Computed values

perovskite YGaO3 (space group Pnma), (001) surface, 10.5 Å film by DFT (r2SCAN) -> valence band maximum below the vacuum level 6.36 eV
orthorhombic Au₃AgLa₆ (space group No. 38) by DFT (r2SCAN) -> average distance d_avg from Ag to the 8 nearest atoms 3.278 angstrom
orthorhombic TiSbTe (space group No. 71) by hybrid DFT (HSE06) (remark: doubtful: it includes the strain energy of another functional's geometry) -> E_f -0.61 eV/atom
monoclinic Bi₂SnAu₂ (space group No. 11) by DFT (r2SCAN) (remark: doubtful) -> DOS within ~0.2 eV of E_F 0.342 states/eV per atom
tetragonal Sc₈GeAs₅ (space group No. 82), substitutional P on the As site (PAs) (site 1 of 2), substitution level 1/10 by r2SCAN+rVV10 -> substitution energy -0.20 eV
enargite Cu₃AsS₄, substitutional Ir on the As site (IrAs), substitution level 1/4 by DFT (r2SCAN) -> substitution energy 0.13 eV
Y3RhPd2InSn2 (space group Amm2), (110) surface, 7.1 Å film by hybrid DFT (HSE06) -> work function 3.48 eV
tetragonal AlMg₂NaS₄ (space group No. 121) by PET-MAD-S 1.6 (machine-learned potential) -> lowest optical phonon frequency at Γ (imaginary shown as negative) 116.7 cm^-1
rhombohedral Au₂GeSb(112̄0) surface (space group No. 166), t_film = 7.9 Å by DFT (PBEsol) -> DOS within ~0.2 eV of E_F 0.483 states/eV per atom
tetragonal Rh₄TiZr₃(110) surface (space group No. 123), t_film = 11.0 Å by hybrid DFT (HSE06) (remark: doubtful: it includes the strain energy of another functional's geometry) -> surface formation energy 1.58 J/m²
tetragonal Ru₄VSi₃ (space group No. 123), neutral Si vacancy (Vac(Si)) (site 1 of 3), supercell of 32 atoms by OFR2 -> DOS within ~0.4 eV of E_F 0.353 states/eV per atom, net spin magnetic moment per cell 0.000 Bohr magnetons, maximum site-projected spin moment 0.000 Bohr magnetons
orthorhombic Zn₃BeS₂Se₂ (space group No. 35), neutral Zn vacancy (VZn) (site 2 of 2), supercell of 32 atoms by r2SCAN+D3(BJ)-ATM (remark: doubtful: the moment doesn't fit the electron count, so bands are partly filled on this k-mesh) -> net spin magnetic moment per cell 0.889 Bohr magnetons, maximum site-projected spin moment 0.145 Bohr magnetons
MnMoV₂, (110) slab, ~8 Å thick by optB86b-vdW -> work function 4.86 eV
rhombohedral ZnCs₄As₂(112̄0) surface (space group No. 166), t_film = 6.2 Å by HISS+SOC (remark: doubtful: it includes the strain energy of another functional's geometry) -> surface formation energy 0.15 J/m²
Sr2AgZn (space group P4/mmm), (110) surface, 8.2 Å film by DFT (PBEsol) -> surface formation energy 0.60 J/m²
Fe2Pd5 (space group C2/c), (001) surface, 7.0 Å film by HISS (remark: doubtful: it includes the strain energy of another functional's geometry) -> surface formation energy 1.58 J/m²